Simulation summary

Crystal	System	Theory	Calculated bandgap energy (at the transition state) [eV]
polar orthorhombic HfO₂ (S.G. 29, Pca21), 1.56% O site vacancies, uncompensated	(111) film at +2% biaxial strain, Hf32O63 cell, uniform polarization reversal with oxygen crossing the cation planes, through Pbcm	HSE06 on r²SCAN+rVV10 geometries	3.0